When a (010)-oriented surface of SnGe3Se3Te (space group Cm) (slab thickness = 10.1 Å) is calculated with DFT-PBEsol, the E_surf is 0.37 J m⁻². We ran r²SCAN+SOC on the (010) surface of Sr2AgAl (space group P21/m) (4.7 Å film) and found that its E_surf is 0.62 J m⁻². When a (110)-oriented surface of TiVMoPt (space group F-43m) (slab thickness = 8.7 Å) is calculated with WC (remark: doubtful: it includes the strain energy of another functional's geometry), the E_surf is 2.46 J m⁻². When a (11-20)-oriented surface of Co4NiCu (space group P3m1) (slab thickness = 6.1 Å) is calculated with SOGGA (remark: doubtful: it includes the strain energy of another functional's geometry), the E_surf is 2.89 J m⁻². We ran DFT-HSE06 on a (100)-oriented surface of MgZrSn (space group P4/nmm) (slab thickness = 10.2 Å) (remark: doubtful: it includes the strain energy of another functional's geometry) and found that its E_surf is 1.34 J m⁻². We ran DFT (LDA) on a (110)-oriented surface of Ca3PbH2 (space group Cmcm) (slab thickness = 6.9 Å) (remark: doubtful: it includes the strain energy of another functional's geometry) and found that its E_surf is 0.88 J m⁻². When a (100)-oriented surface of Au2Ag3Zn6 (space group C2/m) (slab thickness = 12.5 Å) is calculated with DFT-PBEsol, the E_surf is 0.87 J m⁻². We ran DFT-r2SCAN on the (110) surface of PtPdCu2 (space group Fm-3m) (8.4 Å film) and found that its E_surf is 1.71 J m⁻².